[r²SCAN] amorphous InGaZnO4, Ga atom (bonded to 4 O; 2.61 Å from the defect) at interstitial H (charge -1; as H on metal; nearest metals In at 1.9 Å, In at 2.2 Å, Ga at 2.6 Å, Ga at 2.6 Å and Zn at 2.8 Å) (remark: such values missed their lab check; a learned potential made the glass; usually not the lowest form at this charge): gallium-71 quadrupolar coupling C_Q = -15.0 MHz, electric field gradient asymmetry parameter = 0.57
[r2SCAN with semicore states] a-In–Ga–Zn–O with cation ratio In:Ga:Zn = 1:2:1, Ga atom (bonded to 4 O at 1.81 to 1.92 Å) (the highest in coupling of 3 such), defect-free, quenched sample 2 (remark: such values missed their lab check; a learned potential made the glass): gallium-71 quadrupolar coupling C_Q = 19.8 MHz
[HSE06 on r2SCAN geometries] amorphous Ga2O3, Ga atom (bonded to 4 O; to 5 O without the defect; 3.24 Å from the defect) at interstitial H (charge -1; as a hydroxyl; nearest metals Ga at 2.4 Å, Ga at 2.4 Å, Ga at 2.5 Å, Ga at 2.8 Å and Ga at 3.2 Å) (remark: such values missed their lab check; a learned potential made the glass; metals trap two of the electrons, and in HSE06 such forms are almost never as stable as charge +1; includes a lasting rearrangement of the glass; the sign means little, as η is near 1): gallium-71 quadrupolar coupling C_Q = 19.9 MHz
[LAK on r2SCAN geometries] amorphous Ga-Zn mixed oxide with a molar Ga-to-Zn ratio of 5:1, Ga atom (bonded to 5 O; 3.12 Å from the defect) at an O vacancy holding one H (charge +1; as H on metal; the missing O was bonded to 3 Ga; nearest metals Ga at 1.8 Å, Ga at 2.0 Å, Ga at 2.0 Å, Zn at 3.2 Å and Ga at 3.4 Å) (remark: such values missed their lab check; a learned potential made the glass; includes a lasting rearrangement of the glass): gallium-71 quadrupolar coupling C_Q = 7.5 MHz
[r²SCAN] a-In–Ga–Zn–O with cation ratio In:Ga:Zn = 2:2:1, Ga atom (bonded to 5 O; 3.93 Å from the defect) at interstitial H (charge -1; as H on metal; nearest metals Zn at 1.6 Å, In at 1.9 Å, In at 3.0 Å, Zn at 3.3 Å and Zn at 3.3 Å) (remark: such values missed their lab check; a learned potential made the glass; usually not the lowest form at this charge; includes a lasting rearrangement of the glass): gallium-71 quadrupolar coupling C_Q = -5.1 MHz, electric field gradient asymmetry parameter = 0.62
[LAK on r2SCAN geometries] a-In–Ga–Zn–O with cation ratio In:Ga:Zn = 1:3:6, Ga atom (bonded to 4 O; 3.05 Å from the defect) at an O vacancy (charge 0; the missing O was bonded to 1 Ga and 3 Zn; nearest metals Zn at 2.1 Å, Zn at 2.1 Å, Zn at 2.5 Å, Ga at 2.6 Å and Ga at 3.1 Å) (remark: such values missed their lab check; a learned potential made the glass): gallium-71 quadrupolar coupling C_Q = 23.8 MHz
[LAK on r2SCAN geometries] amorphous In-Ga-Zn oxide (In:Ga:Zn = 2:1:1), Ga atom (bonded to 5 O at 1.89 to 2.00 Å), defect-free, quenched sample 3 (remark: such values missed their lab check; a learned potential made the glass; the sign means little, as η is near 1): gallium-71 quadrupolar coupling C_Q = -12.3 MHz
[LAK on r2SCAN geometries] amorphous In-Ga mixed oxide with a molar In-to-Ga ratio of 1:5, Ga atom (neighbours O at 1.82, 1.87, 1.90 and 1.92 Å; nearest metal Ga at 2.80 Å; 2.12 Å from the defect) at an O vacancy (charge +2; the missing O was bonded to 3 Ga; nearest metals Ga at 1.7 Å, Ga at 2.1 Å, Ga at 2.2 Å, Ga at 2.4 Å and Ga at 3.2 Å) (remark: such values missed their lab check; a learned potential made the glass): gallium-71 quadrupolar coupling C_Q = 22.3 MHz, electric field gradient asymmetry parameter = 0.84
[r²SCAN] amorphous Ga-Zn oxide (Ga:Zn = 1:1), Ga atom (bonded to 4 O and 1 H; to 4 O without the defect; 1.73 Å from the defect) at an O vacancy holding two H (charge 0; as two H on metals; the missing O was bonded to 2 Ga and 1 Zn; nearest metals Ga at 1.8 Å, Zn at 1.9 Å, Ga at 2.2 Å, Zn at 3.2 Å and Ga at 3.2 Å) (remark: such values missed their lab check; a learned potential made the glass): gallium-71 quadrupolar coupling C_Q = 9.8 MHz, electric field gradient asymmetry parameter = 0.85
[HSE06 on r2SCAN geometries] a-In–Ga–Zn–O with cation ratio In:Ga:Zn = 1:1:2, Ga atom (bonded to 4 O; 3.59 Å from the defect) at an O vacancy (charge +2; the missing O was bonded to 2 Ga and 1 Zn; nearest metals Zn at 1.9 Å, Ga at 2.2 Å, Zn at 2.5 Å, Zn at 2.6 Å and Ga at 2.9 Å) (remark: such values missed their lab check; a learned potential made the glass; includes a lasting rearrangement of the glass): gallium-71 quadrupolar coupling C_Q = 12.8 MHz
[r²SCAN] amorphous In-Ga mixed oxide with a molar In-to-Ga ratio of 1:1, Ga atom (bonded to 4 O at 1.81 to 1.90 Å), defect-free, quenched sample 4 (remark: such values missed their lab check; a learned potential made the glass): gallium-71 quadrupolar coupling C_Q = -11.4 MHz, electric field gradient asymmetry parameter = 0.66
[HSE06 on r2SCAN geometries] amorphous In-Ga mixed oxide with a molar In-to-Ga ratio of 3:1, Ga atom (bonded to 5 O; 2.77 Å from the defect) at interstitial H (charge -1; as H on metal; nearest metals In at 1.8 Å, In at 1.9 Å, Ga at 2.8 Å, Ga at 3.0 Å and Ga at 3.7 Å) (remark: such values missed their lab check; a learned potential made the glass; usually not the lowest form at this charge): gallium-71 quadrupolar coupling C_Q = 17.3 MHz